* pristine C54-TiSi₂(001), reaction MoO2Cl2 → MoO2Cl* + Cl* at a full inhibitor layer of trimethoxy(propyl)silane (bound by Si(nPr)(OMe)3 → SiC5H13O2* + CH3O*; 1.3 per nm²), less one molecule per cell,, 1.57 nm² supercell, gas pressure 10 Pa: transition-state theory on r2SCAN+rVV10 (remark: not checked against measurements; an upper limit; the inhibitors move aside, over an unknown barrier; the slab has a lower form; with estimated vibrations) log10 of the reaction probability per collision (400 °C) 0.0
* Ir(111) with 1.0×10¹⁴ F/cm² on its terrace, etch step *Ir + *F → IrF(g) (the Ir is an adatom, and takes F from the terrace), simulation cell with a 1.02 nm² cross-section parallel to the surface: r2SCAN+rVV10 (remark: not checked against measurements; another form of the site takes a further ligand with no barrier) reaction energy (to the adsorbed products, before desorption) -0.21 eV, reaction energy (to the adsorbed product in its lowest form found) -1.46 eV